Computed values

PBEsol run on Si(100)-(2×1), with one H on each dimer atom, band of the bend of SiH bonded to three Si (8 modes per cell) at the reacting site after the step Si-H* + MoCl5 → Si-MoCl4* + HCl, 1.2 nm² cell (remark: not checked against measurements; the product may have lower forms) finished: infrared intensity per cell for polarization perpendicular to the surface = 1.1 km/mol